First-principles data

neutral Be atom interacting with a neutral Zn atom in vacuum, zero of energy at infinitely separated atoms, lowest electronic state obtained by scalar-relativistic Hartree-Fock (remark: not checked against measurements) -> interatomic potential energy U(r) at r = 1.4 Å 7.023 eV, interatomic potential energy U(r) at r = 1.5 Å 5.173 eV, interatomic potential energy U(r) at r = 1.6 Å 3.833 eV, interatomic potential energy U(r) at r = 1.8 Å 2.207 eV, interatomic potential energy U(r) at r = 2 Å 1.103 eV, interatomic potential energy U(r) at r = 2.2 Å 0.558 eV
neutral Al atom interacting with a neutral Tl atom in vacuum, zero of energy at infinitely separated atoms, lowest electronic state obtained by scalar-relativistic ωB97M-V (remark: not checked against measurements) -> interatomic potential energy U(r) at r = 0.6 Å 870.3 eV, interatomic potential energy U(r) at r = 0.7 Å 523.0 eV, interatomic potential energy U(r) at r = 0.8 Å 330.0 eV, interatomic potential energy U(r) at r = 0.9 Å 210.2 eV
neutral Se atom interacting with a neutral Nb atom in vacuum, zero of energy at infinitely separated atoms, lowest electronic state obtained by scalar-relativistic CCSD(T) (remark: not checked against measurements) -> interatomic potential energy U(r) at r = 0.4 Å 4099.7 eV, interatomic potential energy U(r) at r = 0.45 Å 2966.2 eV, interatomic potential energy U(r) at r = 0.5 Å 2178.1 eV, interatomic potential energy U(r) at r = 0.6 Å 1151.2 eV, interatomic potential energy U(r) at r = 0.7 Å 659.8 eV, interatomic potential energy U(r) at r = 0.8 Å 405.7 eV
neutral Ga atom interacting with a neutral Pt atom in vacuum, zero of energy at infinitely separated atoms, lowest electronic state obtained by scalar-relativistic LDA (remark: not checked against measurements) -> interatomic potential energy U(r) at r = 0.35 Å 8350.8 eV, interatomic potential energy U(r) at r = 0.4 Å 5694.4 eV, interatomic potential energy U(r) at r = 0.45 Å 4013.6 eV, interatomic potential energy U(r) at r = 0.5 Å 2880.0 eV, interatomic potential energy U(r) at r = 0.6 Å 1506.1 eV, interatomic potential energy U(r) at r = 0.7 Å 828.3 eV
an isolated pair of neutral B and Ge atoms, lowest electronic state found, relative to the separate atoms by scalar-relativistic CCSD(T) (remark: not checked against measurements) -> interatomic potential energy U(r) at r = 0.8 Å 70.89 eV, interatomic potential energy U(r) at r = 0.9 Å 45.40 eV, interatomic potential energy U(r) at r = 1 Å 29.40 eV, interatomic potential energy U(r) at r = 1.1 Å 18.87 eV, interatomic potential energy U(r) at r = 1.2 Å 11.33 eV, interatomic potential energy U(r) at r = 1.3 Å 6.245 eV
neutral Cs atom interacting with a neutral Lu atom in vacuum, zero of energy at infinitely separated atoms, lowest electronic state obtained by scalar-relativistic MP2 (remark: not checked against measurements) -> interatomic potential energy U(r) at r = 1.2 Å 135.0 eV, interatomic potential energy U(r) at r = 1.3 Å 93.28 eV, interatomic potential energy U(r) at r = 1.4 Å 64.52 eV, interatomic potential energy U(r) at r = 1.5 Å 44.86 eV, interatomic potential energy U(r) at r = 1.6 Å 31.76 eV, interatomic potential energy U(r) at r = 1.8 Å 16.26 eV
neutral Ge atom interacting with a neutral Hg atom in vacuum, zero of energy at infinitely separated atoms, lowest electronic state obtained by scalar-relativistic r²SCAN (remark: not checked against measurements) -> interatomic potential energy U(r) at r = 1.4 Å 34.06 eV, interatomic potential energy U(r) at r = 1.5 Å 21.57 eV, interatomic potential energy U(r) at r = 1.6 Å 13.51 eV, interatomic potential energy U(r) at r = 1.8 Å 4.890 eV, interatomic potential energy U(r) at r = 2 Å 1.281 eV, interatomic potential energy U(r) at r = 2.2 Å -0.151 eV
neutral Ca atom interacting with a neutral Nb atom in vacuum, zero of energy at infinitely separated atoms, lowest electronic state obtained by scalar-relativistic MP2 (remark: not checked against measurements) -> interatomic potential energy U(r) at r = 0.4 Å 2762.6 eV, interatomic potential energy U(r) at r = 0.45 Å 1972.2 eV, interatomic potential energy U(r) at r = 0.5 Å 1454.8 eV, interatomic potential energy U(r) at r = 0.6 Å 842.9 eV, interatomic potential energy U(r) at r = 0.7 Å 513.7 eV, interatomic potential energy U(r) at r = 0.8 Å 316.4 eV
neutral B atom interacting with a neutral Ba atom in vacuum, zero of energy at infinitely separated atoms, lowest electronic state obtained by scalar-relativistic CCSD(T) (remark: not checked against measurements) -> interatomic potential energy U(r) at r = 1.6 Å 5.397 eV, interatomic potential energy U(r) at r = 1.8 Å 2.086 eV, interatomic potential energy U(r) at r = 2 Å 0.487 eV
neutral Cu atom interacting with a neutral Bi atom in vacuum, zero of energy at infinitely separated atoms, lowest electronic state obtained by scalar-relativistic ωB97M-V (remark: not checked against measurements) -> interatomic potential energy U(r) at r = 0.35 Å 8423.8 eV, interatomic potential energy U(r) at r = 0.4 Å 5793.8 eV, interatomic potential energy U(r) at r = 0.45 Å 4105.5 eV, interatomic potential energy U(r) at r = 0.5 Å 2947.4 eV, interatomic potential energy U(r) at r = 0.6 Å 1555.9 eV, interatomic potential energy U(r) at r = 0.7 Å 873.5 eV
neutral As atom interacting with a neutral Ta atom in vacuum, zero of energy at infinitely separated atoms, lowest electronic state obtained by scalar-relativistic CCSD(T) (remark: not checked against measurements; lacks spin-orbit coupling, which matters here) -> interatomic potential energy U(r) at r = 1 Å 185.3 eV, interatomic potential energy U(r) at r = 1.1 Å 117.6 eV, interatomic potential energy U(r) at r = 1.2 Å 74.88 eV, interatomic potential energy U(r) at r = 1.3 Å 48.08 eV, interatomic potential energy U(r) at r = 1.4 Å 30.61 eV, interatomic potential energy U(r) at r = 1.5 Å 18.89 eV
neutral Rh atom interacting with a neutral W atom in vacuum, zero of energy at infinitely separated atoms, lowest electronic state obtained by scalar-relativistic r²SCAN (remark: not checked against measurements) -> interatomic potential energy U(r) at r = 0.4 Å 7530.6 eV, interatomic potential energy U(r) at r = 0.45 Å 5221.8 eV, interatomic potential energy U(r) at r = 0.5 Å 3676.5 eV, interatomic potential energy U(r) at r = 0.6 Å 1966.4 eV, interatomic potential energy U(r) at r = 0.7 Å 1120.2 eV, interatomic potential energy U(r) at r = 0.8 Å 650.2 eV
neutral P atom interacting with a neutral Sb atom in vacuum, zero of energy at infinitely separated atoms, lowest electronic state obtained by scalar-relativistic PBE0 (remark: not checked against measurements) -> interatomic potential energy U(r) at r = 0.7 Å 507.8 eV, interatomic potential energy U(r) at r = 0.8 Å 308.2 eV, interatomic potential energy U(r) at r = 0.9 Å 192.8 eV, interatomic potential energy U(r) at r = 1 Å 125.0 eV, interatomic potential energy U(r) at r = 1.1 Å 83.12 eV, interatomic potential energy U(r) at r = 1.2 Å 55.67 eV
neutral He atom interacting with a neutral Ar atom in vacuum, zero of energy at infinitely separated atoms, lowest electronic state obtained by scalar-relativistic PBE0 (remark: the same calculation in r2SCAN missed its lab check on noble gases' repulsion below 80 eV) -> interatomic potential energy U(r) at r = 0.05 Å 7409.6 eV, interatomic potential energy U(r) at r = 0.07 Å 4743.0 eV, interatomic potential energy U(r) at r = 0.1 Å 2836.3 eV, interatomic potential energy U(r) at r = 0.125 Å 2005.8 eV, interatomic potential energy U(r) at r = 0.15 Å 1492.3 eV, interatomic potential energy U(r) at r = 0.2 Å 920.7 eV
neutral Fe atom interacting with a neutral Ag atom in vacuum, zero of energy at infinitely separated atoms, lowest electronic state obtained by scalar-relativistic Hartree-Fock (remark: not checked against measurements) -> interatomic potential energy U(r) at r = 0.7 Å 572.1 eV, interatomic potential energy U(r) at r = 0.8 Å 335.7 eV, interatomic potential energy U(r) at r = 0.9 Å 207.8 eV, interatomic potential energy U(r) at r = 1 Å 134.2 eV, interatomic potential energy U(r) at r = 1.1 Å 89.67 eV, interatomic potential energy U(r) at r = 1.2 Å 60.35 eV
neutral Ni atom interacting with a neutral Ta atom in vacuum, zero of energy at infinitely separated atoms, lowest electronic state obtained by scalar-relativistic MP2 (remark: not checked against measurements; lacks spin-orbit coupling, which matters here; less sure, as one determinant describes the pair poorly) -> interatomic potential energy U(r) at r = 1 Å 129.3 eV, interatomic potential energy U(r) at r = 1.1 Å 75.18 eV, interatomic potential energy U(r) at r = 1.2 Å 42.73 eV
an isolated pair of neutral Te and Cs atoms, lowest electronic state found, relative to the separate atoms by scalar-relativistic PBE0 (remark: not checked against measurements) -> interatomic potential energy U(r) at r = 2.4 Å 0.522 eV, interatomic potential energy U(r) at r = 2.6 Å -1.019 eV, interatomic potential energy U(r) at r = 2.8 Å -1.790 eV
an isolated pair of neutral K and Hg atoms, lowest electronic state found, relative to the separate atoms by scalar-relativistic ωB97M-V (remark: not checked against measurements) -> interatomic potential energy U(r) at r = 1.3 Å 52.27 eV, interatomic potential energy U(r) at r = 1.4 Å 36.36 eV, interatomic potential energy U(r) at r = 1.5 Å 25.64 eV, interatomic potential energy U(r) at r = 1.6 Å 18.34 eV, interatomic potential energy U(r) at r = 1.8 Å 9.762 eV, interatomic potential energy U(r) at r = 2 Å 5.419 eV
neutral P atom interacting with a neutral Ir atom in vacuum, zero of energy at infinitely separated atoms, lowest electronic state obtained by scalar-relativistic CCSD(T) (remark: not checked against measurements; lacks spin-orbit coupling, which matters here) -> interatomic potential energy U(r) at r = 1.5 Å 5.540 eV, interatomic potential energy U(r) at r = 1.6 Å 0.794 eV, interatomic potential energy U(r) at r = 1.8 Å -3.540 eV, interatomic potential energy U(r) at r = 2 Å -4.341 eV
an isolated pair of neutral Be and B atoms, lowest electronic state found, relative to the separate atoms by scalar-relativistic r²SCAN (remark: not checked against measurements) -> interatomic potential energy U(r) at r = 0.05 Å 4340.3 eV, interatomic potential energy U(r) at r = 0.07 Å 2807.8 eV, interatomic potential energy U(r) at r = 0.1 Å 1721.0 eV, interatomic potential energy U(r) at r = 0.125 Å 1245.1 eV, interatomic potential energy U(r) at r = 0.15 Å 942.6 eV, interatomic potential energy U(r) at r = 0.2 Å 584.1 eV
an isolated pair of neutral Ga and Tl atoms, lowest electronic state found, relative to the separate atoms by scalar-relativistic r²SCAN (remark: not checked against measurements) -> interatomic potential energy U(r) at r = 0.35 Å 8705.3 eV, interatomic potential energy U(r) at r = 0.4 Å 5985.5 eV, interatomic potential energy U(r) at r = 0.45 Å 4234.0 eV, interatomic potential energy U(r) at r = 0.5 Å 3032.0 eV, interatomic potential energy U(r) at r = 0.6 Å 1596.2 eV, interatomic potential energy U(r) at r = 0.7 Å 898.9 eV
neutral B atom interacting with a neutral Ca atom in vacuum, zero of energy at infinitely separated atoms, lowest electronic state obtained by scalar-relativistic ωB97M-V (remark: not checked against measurements) -> interatomic potential energy U(r) at r = 1.4 Å 5.958 eV, interatomic potential energy U(r) at r = 1.5 Å 4.337 eV, interatomic potential energy U(r) at r = 1.6 Å 3.114 eV, interatomic potential energy U(r) at r = 1.8 Å 1.173 eV, interatomic potential energy U(r) at r = 2 Å 0.018 eV, interatomic potential energy U(r) at r = 2.2 Å -0.437 eV
neutral Kr atom interacting with a neutral Re atom in vacuum, zero of energy at infinitely separated atoms, lowest electronic state obtained by scalar-relativistic CCSD(T) (remark: not checked against measurements; lacks spin-orbit coupling, which matters here) -> interatomic potential energy U(r) at r = 1.8 Å 9.648 eV, interatomic potential energy U(r) at r = 2 Å 4.874 eV, interatomic potential energy U(r) at r = 2.2 Å 2.603 eV, interatomic potential energy U(r) at r = 2.4 Å 1.499 eV, interatomic potential energy U(r) at r = 2.6 Å 0.900 eV, interatomic potential energy U(r) at r = 2.8 Å 0.540 eV
neutral N atom interacting with a neutral K atom in vacuum, zero of energy at infinitely separated atoms, lowest electronic state obtained by scalar-relativistic PBE0 (remark: not checked against measurements) -> interatomic potential energy U(r) at r = 0.8 Å 71.50 eV, interatomic potential energy U(r) at r = 0.9 Å 40.86 eV, interatomic potential energy U(r) at r = 1 Å 23.78 eV, interatomic potential energy U(r) at r = 1.1 Å 14.30 eV, interatomic potential energy U(r) at r = 1.2 Å 9.006 eV, interatomic potential energy U(r) at r = 1.3 Å 5.972 eV
neutral Mg atom interacting with a neutral Ba atom in vacuum, zero of energy at infinitely separated atoms, lowest electronic state obtained by scalar-relativistic r²SCAN (remark: not checked against measurements) -> interatomic potential energy U(r) at r = 1.8 Å 9.577 eV, interatomic potential energy U(r) at r = 2 Å 5.223 eV, interatomic potential energy U(r) at r = 2.2 Å 2.892 eV, interatomic potential energy U(r) at r = 2.4 Å 1.593 eV, interatomic potential energy U(r) at r = 2.6 Å 0.877 eV, interatomic potential energy U(r) at r = 2.8 Å 0.520 eV
neutral Te atom interacting with a neutral Xe atom in vacuum, zero of energy at infinitely separated atoms, lowest electronic state obtained by scalar-relativistic Hartree-Fock (remark: not checked against measurements) -> interatomic potential energy U(r) at r = 3.75 Å 0.135 eV
neutral H atom interacting with a neutral Sc atom in vacuum, zero of energy at infinitely separated atoms, lowest electronic state obtained by scalar-relativistic LDA (remark: not checked against measurements) -> interatomic potential energy U(r) at r = 0.6 Å 39.13 eV, interatomic potential energy U(r) at r = 0.7 Å 23.03 eV, interatomic potential energy U(r) at r = 0.8 Å 13.81 eV, interatomic potential energy U(r) at r = 0.9 Å 8.109 eV, interatomic potential energy U(r) at r = 1 Å 4.365 eV, interatomic potential energy U(r) at r = 1.1 Å 1.810 eV
neutral Al atom interacting with a neutral Au atom in vacuum, zero of energy at infinitely separated atoms, lowest electronic state obtained by scalar-relativistic Hartree-Fock (remark: not checked against measurements) -> interatomic potential energy U(r) at r = 0.6 Å 836.6 eV, interatomic potential energy U(r) at r = 0.7 Å 497.0 eV, interatomic potential energy U(r) at r = 0.8 Å 309.0 eV, interatomic potential energy U(r) at r = 0.9 Å 196.0 eV, interatomic potential energy U(r) at r = 1 Å 124.5 eV, interatomic potential energy U(r) at r = 1.1 Å 79.58 eV
neutral V atom interacting with a neutral Xe atom in vacuum, zero of energy at infinitely separated atoms, lowest electronic state obtained by scalar-relativistic PBE0 (remark: not checked against measurements) -> interatomic potential energy U(r) at r = 0.7 Å 648.0 eV, interatomic potential energy U(r) at r = 0.8 Å 411.1 eV, interatomic potential energy U(r) at r = 0.9 Å 272.3 eV, interatomic potential energy U(r) at r = 1 Å 182.0 eV, interatomic potential energy U(r) at r = 1.1 Å 121.2 eV, interatomic potential energy U(r) at r = 1.2 Å 81.89 eV
neutral I atom interacting with a neutral Bi atom in vacuum, zero of energy at infinitely separated atoms, lowest electronic state obtained by scalar-relativistic PBE0 (remark: not checked against measurements; lacks spin-orbit coupling, which matters here) -> interatomic potential energy U(r) at r = 2 Å 5.818 eV, interatomic potential energy U(r) at r = 2.2 Å 0.912 eV, interatomic potential energy U(r) at r = 2.4 Å -1.334 eV, interatomic potential energy U(r) at r = 2.6 Å -2.198 eV
an isolated pair of neutral Ne and K atoms, lowest electronic state found, relative to the separate atoms by scalar-relativistic PBE0 (remark: not checked against measurements) -> interatomic potential energy U(r) at r = 0.4 Å 911.1 eV, interatomic potential energy U(r) at r = 0.45 Å 689.4 eV, interatomic potential energy U(r) at r = 0.5 Å 515.5 eV, interatomic potential energy U(r) at r = 0.6 Å 287.6 eV, interatomic potential energy U(r) at r = 0.7 Å 168.5 eV, interatomic potential energy U(r) at r = 0.8 Å 105.0 eV
neutral He atom interacting with a neutral Cu atom in vacuum, zero of energy at infinitely separated atoms, lowest electronic state obtained by scalar-relativistic Hartree-Fock (remark: not checked against measurements) -> interatomic potential energy U(r) at r = 1.2 Å 4.097 eV, interatomic potential energy U(r) at r = 1.3 Å 2.828 eV, interatomic potential energy U(r) at r = 1.4 Å 2.054 eV, interatomic potential energy U(r) at r = 1.5 Å 1.569 eV, interatomic potential energy U(r) at r = 1.6 Å 1.252 eV, interatomic potential energy U(r) at r = 1.8 Å 0.878 eV